* tetragonal barium platinum copper germanide Ba2Pt3CuGe4 [P-4m2, no. 115], neutral Ge-on-Pt antisite (Ge_Pt) (5-fold site), 30-atom supercell: PBEsol D(E) averaged from about 0.4 eV below to about 0.4 eV above E_F 0.488 states/eV per atom
* hexagonal Mg-Yb-Ga compound MgYbGa4 [P-6m2, no. 187]: HSEsol (remark: doubtful) D(E) averaged from about 0.4 eV below to about 0.4 eV above E_F 0.162 states/eV per atom
* tetragonal SrPd2GeP [I4mm, no. 107], neutral Ge vacancy defect (Vac_Ge), 25-atom supercell: HSE06 D(E) averaged from about 0.4 eV below to about 0.4 eV above E_F 0.343 states/eV per atom
* Au3Ag4 [Immm]: PBEsol lowest optical-branch frequency at the BZ center (negative for an imaginary mode) 37.92 cm^-1
* hexagonal lead zinc selenide PbZnSe2 [P6_3mc, no. 186], Ag on the Pb site (Ag_Pb), 1-in-8 replacement: SevenNet-l3i5 (machine-learned potential) (remark: doubtful: it includes the strain energy of another functional's geometry) substitution energy E_sub 1.0 eV
* (110)-oriented orthorhombic titanium gallium oxide Ti3GaO surface [Cmcm, no. 63], 8.9 Å thick film: PBEsol D(E) averaged from about 0.2 eV below to about 0.2 eV above E_F 1.024 states/eV per atom
* Cu2HgSnTe4 [I-42m], Si substituting for Te, 1 in 16: r2SCAN ⟨d⟩ from the doped site to its 4 NNs 2.431 angstrom, volumetric strain based on volume per atom -2.007 %
* NbIr3 [Pm-3m], Mo substituting for Ir, 1 in 24: LDA D(E) averaged from about 0.4 eV below to about 0.4 eV above E_F 0.501 states/eV per atom
* (111)-oriented L12-ordered AgCu3 surface, 4.3 Å thick film: r2SCAN average nearest-neighbor distance ⟨d_NN⟩ 2.532 angstrom, slab thickness d between the centres of the outermost atoms 2.590 angstrom, shortest interatomic distance 2.491 angstrom
* Hf3TiTe8, Bi substituting for Te (next to 3 Hf) in a sheet, 1 in 24: HSE06 (remark: doubtful: it includes the strain energy of another functional's geometry) substitution energy E_sub 1.9 eV
* monoclinic Fe-Co-Pt-Ni compound Fe3Co2PtNi6 [Pm, no. 6]: MACE-MPA-0 (machine-learned potential) K_0 192 GPa
* monoclinic strontium zinc oxide Sr2ZnO3 [C2/c, no. 15]: PBEsol K_0 88 GPa